According to r²SCAN, Mo4TiHf12Sc7N24H (P1) (non-spin-polarized) has a volume of 11.0 Å³/atom.
According to r²SCAN, the (001) double perovskite MgCa2TeO6 surface has a surface energy of 1.48 J/m2.